| Formula | Space group | Method | Result |
|---|---|---|---|
| Hf5MnRu4 | P4/mmm | r2SCAN | Curie temperature TC 45 K; mean-field ordering temperature 70 K; Curie–Weiss temperature 70 K; magnon bandwidth 240 meV |
| ZrPd6Zn | P4/mmm, tetragonal | r2SCAN | absorptive part of the interband relative permittivity at 0.5 eV 49; absorptive part of the interband relative permittivity at 0.75 eV 23; absorptive part of the interband relative permittivity at 1 eV 17; absorptive part of the interband relative permittivity at 1.25 eV 20; absorptive part of the interband relative permittivity at 1.5 eV 20; absorptive part of the interband relative permittivity at 2 eV 34 |